DFT results

compound, symmetry, method, remark, result
Gd₃NbO₇, P1̄, r2SCAN and PBEsol, -, frequency of the most intense IR-active phonon 300 1/cm; IR intensity of the most intense mode 1113 km/mol; total IR intensity 13941 km/mol; highest polar longitudinal optical phonon frequency 697 1/cm
CsAs4F13, I-4, DFT-r2SCAN, signs depend on the cell's orientation, Pockels tensor component r63 -12.8 pm/V; Pockels tensor component r13 -12.4 pm/V; Pockels tensor component r51 -7.03 pm/V; Pockels tensor component r41 -1.69 pm/V